First-principles data

Rh4NiSi2 (R-3m, #166), (0001) slab, 13.1 Å slab / GGA-PBEsol / net moment 0.1 μB per atom
TaFeSi (Pnma, #62), (100) slab, 9.2 Å slab / DFT-LDA (remark: doubtful: the result may owe much to the strain of another method's geometry) / net moment 0.1 μB per atom